compound, space group, theory, product of resistivity and electron mean free path in the ab plane [10⁻¹⁶ Ω m²], (ρλ)_c [10⁻¹⁶ Ω m²]
tetragonal ScCuAg2, P4mm, r²SCAN, 15.02, 8.964
trigonal Sc2Se, P-3m1, GGA-PBEsol, 20.66, 20.34